SevenNet-0 (machine-learned potential) run on Nb2Cr2CN (space group P4mm), (110) facet, 4.3 Å film finished: surface formation energy = 1.82 J m-2
PBE+D4 run on Se (space group P3121), Cl substituting for Se, under +3% of biaxial strain in the (0001) plane, 1 in 27 finished: calculated largest energy gap near the Fermi level = 0.279 eV, calculated energy gap between occupied and unoccupied states = 0.000 eV [observed: undoped Se (grey (trigonal), P3121): band gap = 1.8 eV]
DFT-PBE run on B1 potassium iodide, substitutional selenium on the iodine site, 1 in 16 finished: total spin moment m_s of the cell = 0.998 μ_B, largest local spin magnetic moment μ_spin = 0.479 μ_B
DFT-PBEsol run on ordered AgCl0.5Br0.5 (space group R-3m), (11-20) facet, 7.9 Å film finished: CBM depth below vacuum = 4.67 eV
RPBE+D3 run on InGa3Te2Se2 (space group P3m1), neutral indium self-interstitial, 32-atom cell, from the pure elements (remark: doubtful: it includes the strain energy of another functional's geometry) finished: energy of formation = 1.88 eV
DFT-PBE run on RuGe (space group Pm-3m), (110) surface, 17.2 Å film finished: surface formation energy = 1.27 J m-2
rev-vdW-DF2 run on rhombohedral antimony(III) iodide, sheet, 1 layer finished: ΔE_f = -0.58 eV per atom
DFT-PBEsol run on Ge2Sc2SeTe4 (space group Cm), substitutional zinc on the scandium site (next to 2 Se and 4 Te), 1 in 8 finished: substitutional energy = 2.92 eV